DFT results

## Pt10LiPdAg4 [Cmmm]
r2SCAN results
formation energy: -0.1 eV/atom